First-principles data

We ran r2SCAN ΔSCF on r2SCAN+rVV10 geometries on a surface Ti atom (bonded to 5 N, and to N of the adsorbate; 0.2 Å above the adsorbate-free surface's top heavy atom) beside the adsorbed product of the step SiMe3(NMe2) → SiMe3* + NMe2* on clean (100) surface of TiN (adsorbed at an areal density of 0.86/nm²) (remark: its lab check passed, but had no case like this; its calibration, in a metal, may not carry over; the product may have lower forms) and found that its core-level Ti 2p3/2 binding energy (from the Fermi level, calibrated to one measured line) is 455.19 eV.
We ran r2SCAN ΔSCF on r2SCAN+rVV10 geometries on a surface Ti atom (bonded to 7 Si, and to O and N of the adsorbate; 0.1 Å above the adsorbate-free surface's top heavy atom) beside intact adsorbed N2O on bare TiSi2 (001) substrate (C54 phase) (adsorbed at an areal density of 0.64/nm²) (remark: its lab check passed, but had no case like this; the thin slab distorts; the surface is metastable, as it has a lower form; its calibration, in a metal, may not carry over; at best metastable, as a reacted form is lower) and found that its core-level Ti 2p3/2 binding energy (from the Fermi level, calibrated to one measured line) is 454.12 eV.